First-principles data

[r²SCAN with HSE06 band edges] a-HfSiO4 with a Hf3W overlayer (remark: a learned potential made the glass; doubtful): hole barrier = 4.903 eV
[r²SCAN+rVV10 with HSE06 band edges] NiB(010) [Cmcm] contact to PbSe(100) [Fm-3m] (remark: this method failed a lab check: a barrier's change between two metals on one substrate): hole barrier = 0.27 eV